Relaxed structures from a DFT study of an interstitial O2 molecule in amorphous In-Zn oxide (In:Zn = 1:2)

They can include metastable forms and reference structures, such as a clean host or a free molecule. Learned potentials proposed many of the starting structures, and made any amorphous part.

A periodic cell (In24O86Zn48, net moment 2 μB), relaxed in r2SCAN:
158
Lattice="12.4766 0 0 0 12.4766 0 0 0 12.4766" pbc="T T T"
O 9.541 9.161 0.114
O 8.734 0.61 0.184
O 2.728 9.845 0.208
O 11.243 11.462 0.184
In 0.795 10.618 0.534
In 6.598 0.028 0.562
O 11.933 6.519 0.599
O 11.712 2.223 0.805
In 7.337 9.222 0.773
O 9.245 6.544 0.937
Zn 10.568 5.179 1
Zn 9.43 2.304 1.113
O 1.568 4.526 1.196
Zn 10.774 8.035 1.339
O 5.212 9.297 1.25
O 4.509 12.234 1.327
In 7.372 5.772 1.384
In 9.676 11.649 1.528
O 4.522 3.114 1.554
In 3.548 5.06 1.644
O 0.12 8.954 1.609
O 2.934 7.117 1.658
Zn 0.92 7.051 1.793
Zn 3.725 10.499 1.796
O 7.781 10.938 1.965
O 8.071 3.828 2.085
In 0.195 3.444 2.19
O 5.483 5.815 2.223
Zn 6.323 3.026 2.433
O 6.723 1.072 2.519
O 0.883 11.644 2.499
O 9.914 1.079 2.626
In 4.903 7.778 2.626
O 7.238 8.139 2.689
O 11.019 4.569 2.8
Zn 5.247 0.011 3.233
In 11.871 0.448 3.268
O 10.669 7.958 3.321
O 0.89 1.96 3.373
Zn 3.736 2.525 3.372
Zn 12.103 9.566 3.413
O 10.731 11.037 3.362
Zn 9.247 4.064 3.643
O 3.043 4.324 3.645
O 3.22 9.98 3.606
Zn 7.248 9.992 3.62
Zn 8.219 1.046 3.698
O 0.88 6.821 3.734
Zn 8.822 7.65 3.831
Zn 2.187 11.746 3.905
O 3.625 0.724 4.054
O 5.546 3.372 4.189
In 11.376 6.237 4.4
O 4.051 7.073 4.394
Zn 2.246 8.276 4.385
Zn 4.676 5.066 4.548
Zn 1.657 5.237 4.527
O 5.943 11.077 4.489
O 9.256 5.808 4.605
O 8.635 2.681 4.862
O 6.729 7.084 4.941
O 8.483 9.254 4.957
Zn 9.628 10.83 4.965
O 6.67 5.859 5.083
O 0.655 9.407 5.097
Zn 0.655 2.509 5.205
O 12.415 4.383 5.223
Zn 4.428 10.161 5.221
O 11.653 1.093 5.339
O 8.479 12.389 5.287
Zn 6.738 2.92 5.629
Zn 9.783 1.41 5.796
O 1.738 12.048 5.874
In 3.777 0.92 6.181
O 2.202 5.894 6.24
O 5.82 1.366 6.258
O 2.304 2.519 6.268
O 3.354 8.936 6.251
Zn 8.582 5.295 6.376
O 11.438 7.118 6.4
Zn 11.584 9.031 6.369
Zn 4.084 6.925 6.458
In 6.684 11.993 6.531
Zn 12.267 12.11 6.471
O 4.673 4.986 6.635
Zn 7.698 8.758 6.647
O 10.82 10.795 6.579
O 4.519 11.449 6.815
In 1.859 10.227 6.917
Zn 2.926 4.226 7.003
Zn 11.756 4.258 7.005
O 7.359 3.942 7.203
O 5.917 7.982 7.239
In 0.974 7.004 7.39
O 8.592 7.064 7.377
O 7.885 10.528 7.52
O 9.965 4.47 7.586
O 9.721 1.112 7.721
Zn 1.466 1.463 7.811
O 0.469 8.948 7.924
Zn 9.552 11.565 7.896
O 0.049 2.792 8.101
Zn 8.811 2.905 8.055
Zn 5.71 4.38 8.199
Zn 4.354 8.8 8.164
O 0.267 0 8.396
O 3.28 1.062 8.37
O 2.957 7.42 8.363
O 12.31 5.696 8.528
In 10.298 6.46 8.508
Zn 11.34 1.369 8.771
In 7.042 7.126 8.846
O 6.439 12.371 8.852
O 2.684 4.314 9
O 2.46 10.517 8.955
In 4.313 11.744 8.962
Zn 0.765 4.153 9.273
O 5.278 9.838 9.443
Zn 3.517 2.571 9.534
O 5.512 5.918 9.514
O 5.391 3.095 9.642
Zn 1.369 8.882 9.721
In 7.311 10.548 9.67
Zn 6.486 1.491 9.843
O 8.357 2.31 9.868
O 8.594 5.785 9.947
O 8.059 8.603 9.904
O 9.415 11.378 9.911
In 3.34 6.187 9.975
Zn 1.155 11.65 9.982
O 10.829 7.561 10.319
O 11.11 1.46 10.657
Zn 9.276 0.746 10.805
O 1.597 7.275 10.836
O 0.215 10.05 10.825
In 8.114 4.025 10.96
In 10.653 10.049 11.02
O 4.198 11.865 11.009
O 0.271 4.436 11.087
Zn 12.332 6.491 11.175
O 4.277 7.799 11.243
In 8.975 7.35 11.394
O 3.047 2.312 11.45
Zn 11.389 3.183 11.514
Zn 5.59 6.364 11.514
In 4.657 9.888 11.534
O 6.266 1.624 11.787
O 3.721 5.041 11.832
O 6.735 10.694 11.789
O 1.376 12.386 11.819
In 4.978 3.222 11.931
Zn 1.96 3.863 11.911
O 6.569 4.675 12.137
Zn 3.254 0.472 12.246
Zn 12.152 0.708 12.174
O 9.724 3.816 12.277
O 7.025 7.364 12.326
Zn 2.683 7.891 12.39

A periodic cell (In24O86Zn48, net moment 2 μB), relaxed in HSE06:
158
Lattice="12.4766 0 0 0 12.4766 0 0 0 12.4766" pbc="T T T"
O 9.546 9.158 0.086
O 8.722 0.621 0.202
O 2.714 9.843 0.21
O 11.229 11.497 0.246
In 6.59 0.024 0.567
O 11.95 6.513 0.613
In 0.798 10.637 0.556
O 11.687 2.249 0.802
In 7.324 9.209 0.775
O 9.237 6.558 0.917
Zn 10.557 5.198 1.012
Zn 9.44 2.318 1.115
O 1.579 4.464 1.185
O 5.203 9.266 1.248
Zn 10.787 8.038 1.317
O 4.523 12.217 1.333
In 7.374 5.776 1.355
O 4.529 3.118 1.54
In 3.536 5.043 1.631
O 2.917 7.093 1.631
O 0.118 8.975 1.6
In 9.652 11.687 1.572
Zn 0.914 7.077 1.811
Zn 3.732 10.482 1.79
O 7.784 10.915 1.957
O 8.07 3.855 2.091
O 5.473 5.822 2.143
In 0.185 3.44 2.185
Zn 6.326 3.031 2.431
O 6.729 1.069 2.518
O 0.865 11.645 2.525
O 9.92 1.09 2.643
In 4.877 7.745 2.597
O 7.231 8.126 2.694
O 11.026 4.572 2.797
Zn 5.252 0.008 3.239
In 11.858 0.439 3.297
O 10.692 7.955 3.304
O 0.846 1.955 3.365
Zn 3.748 2.518 3.358
Zn 12.096 9.579 3.409
O 10.711 11.048 3.379
O 3.006 4.304 3.617
O 3.221 9.996 3.608
Zn 7.238 9.973 3.621
Zn 8.214 1.064 3.714
Zn 9.25 4.078 3.65
O 0.877 6.834 3.742
Zn 8.851 7.676 3.802
Zn 2.18 11.742 3.928
O 3.628 0.72 4.067
O 5.533 3.361 4.181
In 11.381 6.246 4.4
O 4.046 7.073 4.374
Zn 2.251 8.293 4.392
Zn 1.639 5.239 4.514
O 5.953 11.076 4.497
Zn 4.596 5.015 4.58
O 9.268 5.821 4.612
O 8.64 2.688 4.868
O 6.693 5.853 4.922
O 6.665 7.049 4.978
O 8.481 9.247 4.96
Zn 9.617 10.833 4.992
O 0.659 9.424 5.097
Zn 0.661 2.502 5.2
O 12.407 4.37 5.207
Zn 4.426 10.172 5.217
O 8.473 12.396 5.299
O 11.656 1.075 5.353
Zn 6.73 2.926 5.63
Zn 9.785 1.407 5.804
O 1.734 12.029 5.907
In 3.794 0.922 6.185
O 2.194 5.872 6.228
O 5.826 1.362 6.266
O 2.32 2.505 6.259
O 3.365 8.938 6.253
Zn 8.639 5.308 6.397
O 11.472 7.112 6.383
Zn 11.61 9.026 6.373
Zn 4.054 6.911 6.454
In 6.678 11.995 6.534
Zn 12.259 12.089 6.488
O 4.676 4.981 6.62
O 10.809 10.78 6.603
Zn 7.753 8.778 6.684
O 4.522 11.456 6.816
In 1.882 10.215 6.932
Zn 2.925 4.219 7.012
Zn 11.775 4.259 7
O 7.368 3.97 7.185
O 5.971 7.992 7.253
In 0.992 6.992 7.381
O 8.636 7.069 7.399
O 7.883 10.56 7.534
O 9.987 4.459 7.616
O 9.725 1.131 7.732
Zn 1.475 1.434 7.791
O 0.498 8.926 7.915
Zn 9.546 11.587 7.912
O 0.075 2.784 8.085
Zn 8.797 2.916 8.059
Zn 5.724 4.399 8.197
Zn 4.393 8.773 8.163
O 3.004 7.374 8.321
O 0.259 0.002 8.41
O 3.289 1.055 8.367
O 12.336 5.674 8.483
In 10.318 6.422 8.529
Zn 11.355 1.388 8.774
In 7.069 7.128 8.848
O 6.419 12.365 8.868
O 2.701 4.311 9.002
O 2.441 10.516 8.964
In 4.303 11.734 8.96
Zn 0.783 4.149 9.256
O 5.271 9.845 9.446
Zn 3.537 2.567 9.53
O 5.526 5.939 9.505
O 5.399 3.107 9.638
Zn 1.297 8.9 9.741
In 7.292 10.55 9.677
Zn 6.476 1.496 9.847
O 8.339 2.338 9.878
O 8.565 5.794 9.945
O 8.065 8.62 9.893
O 9.382 11.415 9.934
In 3.353 6.192 9.964
Zn 1.149 11.654 9.994
O 10.841 7.431 10.318
O 11.105 1.464 10.662
Zn 9.258 0.79 10.819
O 1.602 7.279 10.806
O 0.153 10.077 10.839
In 8.121 4.052 10.957
O 4.161 11.833 10.998
O 0.285 4.411 11.069
In 10.617 10.185 11.093
Zn 12.356 6.455 11.192
O 4.28 7.804 11.23
O 3.071 2.304 11.443
In 8.992 7.369 11.371
Zn 11.379 3.195 11.511
Zn 5.596 6.366 11.507
In 4.65 9.884 11.53
O 6.225 1.595 11.787
O 3.726 5.04 11.813
O 6.718 10.685 11.8
O 1.359 12.387 11.843
In 4.985 3.225 11.925
Zn 1.975 3.849 11.895
O 6.575 4.665 12.127
Zn 3.262 0.468 12.238
Zn 12.143 0.728 12.193
O 9.718 3.836 12.268
O 7.042 7.37 12.304
Zn 2.689 7.89 12.37

A periodic cell (In24O84Zn48), relaxed in r2SCAN:
156
Lattice="12.4766 0 0 0 12.4766 0 0 0 12.4766" pbc="T T T"
O 9.544 9.125 0.093
O 8.704 0.61 0.2
O 2.697 9.813 0.245
O 11.216 11.471 0.222
In 0.772 10.606 0.567
In 6.563 12.468 0.569
O 11.955 6.476 0.671
O 11.686 2.237 0.823
In 7.349 9.185 0.774
O 9.259 6.517 0.902
Zn 10.567 5.142 1.018
Zn 9.397 2.312 1.117
O 1.569 4.474 1.227
In 7.403 5.726 1.335
Zn 10.749 7.988 1.339
O 5.213 9.283 1.268
O 4.484 12.2 1.344
O 4.517 3.075 1.569
O 0.07 8.954 1.649
In 9.631 11.673 1.555
In 3.541 5.028 1.665
O 2.93 7.098 1.748
Zn 3.706 10.463 1.82
Zn 0.916 7.079 1.856
O 5.491 5.784 2.048
O 7.757 10.898 1.972
O 8.086 3.78 2.061
In 0.168 3.442 2.227
Zn 6.329 2.978 2.393
O 6.703 1.025 2.529
O 0.836 11.693 2.487
O 9.883 1.097 2.646
In 4.976 7.72 2.611
O 7.228 8.087 2.7
O 10.984 4.57 2.85
Zn 5.208 12.466 3.247
In 11.825 0.454 3.3
O 10.609 7.904 3.331
O 0.853 1.96 3.411
Zn 3.776 2.569 3.441
Zn 11.928 9.554 3.419
O 10.639 11.056 3.386
O 3.115 10.016 3.608
Zn 7.195 9.951 3.619
Zn 8.186 1.031 3.724
Zn 9.199 4.028 3.666
O 3.121 4.38 3.696
O 0.881 6.906 3.819
Zn 8.746 7.593 3.857
Zn 2.139 11.81 3.894
O 3.606 0.749 4.064
O 5.638 3.367 4.174
In 11.33 6.215 4.427
Zn 1.97 8.514 4.38
Zn 1.726 5.308 4.546
O 4.69 6.994 4.482
O 5.874 11.02 4.495
Zn 4.905 5.078 4.551
O 9.125 5.777 4.615
O 8.62 2.647 4.891
O 8.418 9.209 4.963
Zn 9.558 10.798 5.004
O 0.454 9.591 5.109
Zn 0.658 2.518 5.235
O 12.471 4.431 5.229
Zn 4.365 10.07 5.212
O 8.423 12.367 5.31
O 11.644 1.08 5.372
Zn 6.724 2.87 5.679
Zn 9.766 1.369 5.814
O 1.742 12.052 5.901
O 3.158 8.812 6.078
In 3.723 0.866 6.2
O 5.766 1.311 6.254
O 2.304 2.526 6.298
O 2.326 5.955 6.253
Zn 8.519 5.282 6.388
Zn 4.208 6.953 6.364
O 11.411 7.125 6.404
Zn 11.527 9.047 6.432
In 6.621 11.936 6.531
Zn 12.248 12.053 6.465
O 4.762 4.966 6.63
Zn 7.642 8.727 6.646
O 10.742 10.804 6.617
O 4.441 11.351 6.83
Zn 2.998 4.239 6.972
Zn 11.776 4.234 7.001
In 1.896 10.239 6.974
O 7.352 3.923 7.226
O 5.872 7.957 7.242
In 1.003 7.019 7.343
O 8.564 7.047 7.36
O 7.837 10.499 7.528
O 9.971 4.456 7.557
O 9.705 1.102 7.74
Zn 1.449 1.444 7.828
O 0.459 8.95 7.912
Zn 9.487 11.572 7.916
O 0.034 2.767 8.119
Zn 8.825 2.896 8.054
Zn 5.698 4.37 8.231
Zn 4.371 8.649 8.327
O 3.264 1.028 8.389
O 12.355 5.666 8.45
O 0.255 12.441 8.4
In 10.319 6.427 8.466
O 2.839 7.524 8.516
Zn 11.334 1.333 8.783
In 7.046 7.084 8.85
O 6.399 12.34 8.856
O 2.702 4.312 8.983
O 2.447 10.502 9.004
In 4.291 11.705 8.992
Zn 0.784 4.148 9.259
Zn 3.507 2.558 9.531
O 5.463 5.94 9.519
O 5.27 9.806 9.489
O 5.382 3.078 9.656
Zn 1.364 8.815 9.737
In 7.292 10.521 9.685
Zn 6.465 1.464 9.845
O 8.338 2.282 9.861
O 8.557 5.759 9.907
O 8.075 8.584 9.87
O 9.373 11.387 9.932
In 3.29 6.162 10.024
Zn 1.118 11.616 10.001
O 10.845 7.417 10.305
O 11.102 1.429 10.675
Zn 9.253 0.751 10.823
O 0.185 10.01 10.84
In 8.112 4.007 10.931
O 1.574 7.235 10.933
O 4.191 11.829 11.042
O 0.276 4.403 11.079
In 10.633 10.118 11.063
Zn 12.321 6.434 11.232
O 4.256 7.773 11.294
O 3.035 2.282 11.449
In 8.99 7.328 11.353
Zn 11.383 3.163 11.507
Zn 5.576 6.341 11.535
In 4.644 9.86 11.581
O 6.236 1.583 11.789
O 6.734 10.664 11.801
O 1.351 12.36 11.835
In 4.965 3.196 11.941
Zn 1.945 3.82 11.937
O 3.698 5.005 11.851
O 6.568 4.641 12.103
Zn 12.147 0.712 12.216
Zn 3.234 0.448 12.259
O 9.721 3.815 12.255
O 7.045 7.348 12.292
Zn 2.675 7.855 12.459
